DFT results

Q: What does GGA-PBEsol give for γ′-NiFe3N?
A: The minority-spin electron-phonon coupling constant λ is 1.34 and the transport e-ph coupling strength of minority-spin electrons is 1.30.